Simulation summary

When HCl-covered 4H-SiC(112̄0) (7.5 HCl per nm², starting from the bare surface) (1.07 nm² cell) is calculated with r2SCAN+rVV10 (remark: this method missed its lab check on level shifts), the vacuum level shift relative to the unmodified surface, referenced to the electrostatic potential deep in the slab is 0.42 eV.